Compound & Space group & Theory & Remark & HfZrN2O–HfZrN2S mixing energy (Cm endmembers as reference) [meV per atom] \\
\hline
Zr3Hf3N6SO2 & Cm & hybrid DFT (HSE06) & doubtful: it includes the strain energy of another functional's geometry & 66.76 \\